{"formula": "Zr2TaMo3", "sg": "P2/m", "xc": "r²SCAN", "mean distance from the Zr site to its 14 nearest neighbours [Å]": 3.056}